Simulation summary

Task: estimate the r2SCAN+rVV10 result for an initially uncovered monoclinic-phase HfO₂ (1̄11) facet following adsorption of 1.5 HCl per square nanometre (cell area 1.31 nm²).
Answer: mean Bader charge before modification of surface O bonded to 1 H of the added atoms -1.25 e, average Bader charge on surface O atoms with 1 added H, after surface modification -1.29 e, pre-modification average O–Hf back-bond distance (bonds that remain unbroken) at surface O sites that bind 1 added H 1.968 Å and mean interatomic distance along intact O–Hf back bonds in the modified surface, for surface O binding 1 added H 2.165 Å